Simulation summary

| Compound | Space group | Theory | Width of the transparency window above the lowest plasmon [eV] | Hyperbolic bandwidth [eV] | Chroma C* | CIE L* | a* (CIE 1976 L*a*b*) | Yellowness (b*) |
|---|---|---|---|---|---|---|---|---|
| Pt2Au3Al10 | Immm, No. 71 | r2SCAN meta-GGA | 0.00 | 0.00 | 64 | 91 | -10 | 63 |
| KNb2O5 | I41/amd | r2SCAN meta-GGA | 0.04 | 0.40 | 32 | 46 | 30 | 11 |
| YZrN2 | I4_1/amd, No. 141 | r2SCAN meta-GGA | 0.43 | 0.00 | 67 | 72 | 34 | 58 |
| Lu2C2IBr | Cm, No. 8 | r2SCAN+rVV10 | 0.55 | 2.01 | 24 | 60 | 5 | 23 |